## MoTiSe2S2 [P-6m2], on the lattice of WMoSe2S2
rev-vdW-DF2 results
density of states at the Fermi level: 0.273 states/eV per atom

## purple plague (Al2Au), +1% uniaxial strain along [111], other dimensions held
PET-OMAD-S (machine-learned potential) results
lowest zone-centre optic mode frequency (negative when imaginary): 214.7 1/cm